[PBEsol] Ti2NbVSi4 in Pmmm, +3% biaxial strain in the (001) plane: theoretical band gap = 0.00 eV
[vdW-DF-C09] GeSc2Se4, two-dimensional (2D) nanosheet, -1.5% biaxial strain in its plane: theoretical band gap = 0.23 eV